Simulation summary

The reaction Y-O + HF → Y-F + H-O of one molecule with one Y-O bond in Y2O3 in non-crystalline form (at one 2.21 Å bond picked as typical, with the attacked Y bonded to 6 O, and the leaving O to 4 Y at angles of 94°, 106° and 132° to the bond) was studied in r2SCAN+rVV10 (remark: this method missed its lab check on reaction energies; a learned potential made the glass; other bonds change too; the search is unsure in glasses with a metal; the molecule falls apart with no barrier; the attacked bond doesn't fully break), where its reaction energy (from the free gas and the empty glass, negative if favourable) equals -1.20 eV.

the reaction Ta(N(CH3)2)2(NH)* → Ta(N(CH3)2)2N* + H* on N-terminated ε-TaN(10-11) was studied in optB88-vdW//rev-vdW-DF2 (remark: this method puts whole depositions too far uphill), where its reaction energy (each species adsorbed separately) equals -0.86 eV.